DFT results

evGW0@PBEsol gives LaAuOS (Cmme, No. 67) a calculated minimum direct energy gap of 1.554 eV.
PBEsol predicts that PdNiAgSn (I-4m2, No. 119) (in the PdNiCuSn lattice) has a direction-averaged ρλ of 9.089 10⁻¹⁶ Ω m², a resistivity–mean free path product in the basal plane of 10.73 10⁻¹⁶ Ω m² and a ρλ product along [001] of 6.959 10⁻¹⁶ Ω m².